We ran r2SCAN on Ca2LaInS4 (calcium lanthanum indium sulfide) [P2/m] (-1.2% (001) biaxial strain) and found that its energy relative to the unstrained cell is 1.896 meV/atom and its mean in-plane stress, positive in tension is -0.931 GPa.